| compound | symmetry | system | theory | remark | result |
|---|---|---|---|---|---|
| K₂Ni₃F₈ | #12 | - | r2SCAN+U | - | frequency of the highest phonon mode 481 cm-1; highest zone-centre LO frequency 481 cm-1; arithmetic mean of the phonon frequencies 255 cm-1; equivalent Debye temperature for the first phonon frequency moment 489 K; largest gap in the phonon spectrum 0 cm-1; zero-point vibrational energy (ZPVE) 47.4 meV/atom |
| HgZnTe₂ | #122 | n-type conduction | r2SCAN with spin–orbit coupling | The undoped crystal's own electrons and holes change the coefficient by 10 μV/K or more up to 10¹⁸ per cm³ at 900 K, and the second set's often at heavier doping and lower temperature too. Those values hang on the gap, and on giving electrons and holes the same relaxation time. r2SCAN usually makes a gap too narrow. HSE06 gives these bands a gap of 0.79 eV | 300 K Seebeck coefficient when doped to 1e+18 carriers per cubic centimeter -124 uV/K; 300 K Seebeck coefficient when doped to 1e+19 carriers per cubic centimeter -42 uV/K |